Calculated properties

Task: estimate the LDA result for a (101)-oriented surface of tetragonal Ag2Cu7 [I4/mmm] (slab thickness = 10.9 Å).
Answer: average DOS within approximately ±0.2 eV of the Fermi level 0.296 states/eV per atom

Task: estimate the r²SCAN result for a (101)-oriented surface of tetragonal ordered Hf0.8Zr0.2Fe [P4/mmm] (slab thickness = 9.1 Å).
Answer: average DOS within approximately ±0.2 eV of the Fermi level 0.518 states/eV per atom

Q: What does r²SCAN give for the (110) surface of MgIrZn [I4mm] (17.8 Å film)?
A: The average DOS within approximately ±0.2 eV of the Fermi level is 0.362 states/eV per atom.

Q: What does r²SCAN give for the (110) surface of MgSc5Ni4 [P4/mmm] (8.9 Å film)?
A: The average DOS within approximately ±0.2 eV of the Fermi level is 0.704 states/eV per atom.

Q: What does PBEsol give for hexagonal Zr3Ti3SiAs2 [P-62m]?
A: The average DOS within approximately ±0.2 eV of the Fermi level is 0.405 states/eV per atom, the G_H is 89.78 GPa, the Hill Young's modulus E_H is 224.5 GPa, the stiffness matrix element C11 is 263.4 GPa, the stiffness matrix element C12 is 94.66 GPa and the stiffness matrix element C13 is 98.45 GPa.

Q: What does vdW-DF-C09 give for a 2D sheet of trigonal germanium(II) telluride (GeTe) [P3m1] (thickness of 3 layers)?
A: The average DOS within approximately ±0.2 eV of the Fermi level is 0.140 states/eV per atom.

Q: What does r²SCAN give for a (100)-oriented surface of tetragonal ordered Zr0.25Ti0.75N [I4/mmm] (slab thickness = 8.6 Å)?
A: The average DOS within approximately ±0.2 eV of the Fermi level is 0.480 states/eV per atom.

Task: estimate the r2SCAN+SOC result for V2Mo [I4/mmm].
Answer: average DOS within approximately ±0.2 eV of the Fermi level 1.176 states/eV per atom and Fermi velocity averaged over the Fermi surface 3.991 10⁵ m/s

Q: What does r²SCAN give for a (10-10)-oriented surface of hexagonal La6GaSn2 [P-62m] (slab thickness = 21.2 Å)?
A: The average DOS within approximately ±0.2 eV of the Fermi level is 1.221 states/eV per atom.

Task: estimate the PBEsol result for a (010)-oriented surface of orthorhombic TiRuSi [Pnma] (slab thickness = 3.9 Å).
Answer: average DOS within approximately ±0.2 eV of the Fermi level 0.699 states/eV per atom

Task: estimate the PBEsol result for a (100)-oriented surface of orthorhombic Nb5Sn [Cmmm] (slab thickness = 4.6 Å).
Answer: average DOS within approximately ±0.2 eV of the Fermi level 0.904 states/eV per atom

Q: What does r²SCAN give for a (10-10)-oriented surface of hexagonal MgIn2P2 [P6_3/mmc] (slab thickness = 10.2 Å)?
A: The average DOS within approximately ±0.2 eV of the Fermi level is 0.576 states/eV per atom.